| Compound | Symmetry | Method | Result |
|---|---|---|---|
| trigonal HfTi2N3 | P-3m1 | PET-MAD-S 1.6 (machine-learned potential) | G_Hill 147.9 GPa; Young's modulus E in the Hill approximation 368.5 GPa; stiffness matrix element C11 423.9 GPa; stiffness matrix element C12 130.2 GPa; stiffness matrix element C13 166.9 GPa; stiffness matrix element C33 398.9 GPa |
| monoclinic Ge2WO5 | C2/m | HSE06@PBE | calculated E_gap 3.80 eV |
| rhombohedral GeZrN2 | R-3m | PBE | cell volume per atom 13.1 A^3/atom |
| Rb5AuSe3 | P-62m | PBE | formation enthalpy -0.84 eV atom⁻¹ |